Calculated properties

Formula	System	Functional	Remark	Result
H-covered Si0.5Ge0.5(100) surface (2×1, 1 H on each dimer atom)	etch step (*Ge)(*Si)GeF2 + HF(g) → (*Si)GeF3 + *GeH (HF breaking the Ge-Ge back bond; once the site has reacted with 1 HF), at the Ge initially bonded to F at 1.75 and 1.77 Å, Si at 2.39 Å and Ge at 2.43 Å, breaking its 2.43 Å bond, 1.22 nm² cell	r2SCAN+rVV10	one random arrangement of the alloy	Ge-F distance at the transition state (a bond that the reaction forms) 1.94 Å; Ge-H distance at the transition state (a bond that the reaction forms) 1.78 Å; scissile F–H bond length in the transition structure 1.20 Å; scissile Ge–Ge bond length in the transition-state geometry 3.02 Å; lower limit on the imaginary-mode frequency νi at the saddle point 837 cm-1
Ge(100)-(2×1) with one SH and one H on each dimer, all SH on the same side of the dimer row	etch step (*Ge)2(*GeH)Ge(SH) + HF(g) → (*Ge)2GeF(SH) + *GeH2 (HF breaking the Ge-Ge dimer bond), site Ge starting with bonds to S at 2.26 Å and to Ge at 2.45, 2.46, 2.50 Å, 1.28 nm² cell	r2SCAN+rVV10	-	Ge-F separation at the saddle point (bond formed in the reaction) 2.34 Å; Ge-H separation at the saddle point (bond formed in the reaction) 1.99 Å; r(F-H) at the TS, bond broken 1.02 Å; Ge–Ge distance at the saddle point, bond broken by the reaction 3.53 Å; lower bound on the imaginary frequency of the first-order saddle point 170 cm-1